Calculated properties

Compound  Space group  System  Functional  Generalised configuration coordinate offset ΔQ between the +2 and +1 charge states [amu^½ Å]  Peak atomic displacement for the +2/+1 charge-state pair [Å]
monoclinic HfO2  P21/c  interstitial Ag, net spin 1 μB at charge +2 and 0 μB at charge +1  r²SCAN  8.37  0.72